| Formula | System | Method | Remark | Result |
|---|---|---|---|---|
| MeNH2 adsorbed on bare CoSi2(111), ending in a Si-Co-Si trilayer | coverage 0.91 per nm², intact | RPBE | - | shortest N-Si bond length between adsorbate and surface 2.02 Å |
| SiI$_3$N(C(CH$_3$)(NCH$_3$))(CH$_3$) adsorbed on Ni/Si-terminated NiSi(111) | - | rev-vdW-DF2 | a lower, chelated state may have been missed; some starts fell apart, so it may be short-lived | minimum adsorbate–surface N–Si distance 1.77 Å; minimum adsorbate–surface C–Si distance 2.08 Å; minimum adsorbate–surface I–Si distance 3.03 Å; length of the longest C-N bond within the adsorbed species 1.52 Å; d_C–C of the adsorbed species 1.53 Å; nitrogen–silicon bond length in the adsorbate 1.72 Å |